Calculated properties

| Compound | Space group | Functional | Result |
|---|---|---|---|
| CuAu5 intermetallic | Cmmm, orthorhombic | DFT-r2SCAN | absorption cross section per particle volume (C_abs/V) for a small sphere immersed in water, 400 to 700 nm 31 μm²/μm³; absorption cross section per particle volume (C_abs/V) for a small sphere immersed in water, 700 to 1350 nm 0.96 μm²/μm³ |
| Ni8RhSe8 | Fm-3m | DFT-HSE06 | calculated electronic band gap 0.00 eV |
| potassium mercury vanadium bromide (KHg2VBr8) | P-1, triclinic | r2SCAN+rVV10 | cell volume per atom 30.6 Å^3/atom |
| ordered YIn0.25Ga0.75 | Pmm2, orthorhombic | DFT-r2SCAN | incompressibility 69 GPa |
| Sc2ZnIn2 intermetallic | Amm2, orthorhombic | DFT-r2SCAN | V_zz at the Zn nucleus 3.87 ×10²¹ V/m²; zinc electric field gradient (EFG) asymmetry parameter 0.62; absolute value of the nuclear quadrupole coupling constant of zinc 11.4 MHz; highest Zn NQR frequency 3.22 MHz |
| Ba1 Hf1 O6 Sr1 Zr1 | F-43m, cubic | DFT-HSE06 | calculated electronic band gap 5.00 eV |
| UNi2 intermetallic | P63/mmc, hexagonal | DFT-r2SCAN | density of states at the Fermi energy including spin-orbit interaction 1.10 per eV per atom |
| ordered NaI0.8Br0.2 | I4/mmm, tetragonal | r2SCAN+rVV10 | average QTAIM charge of Na 0.87 e; average QTAIM charge of I -0.86 e; average QTAIM charge of Br -0.89 e |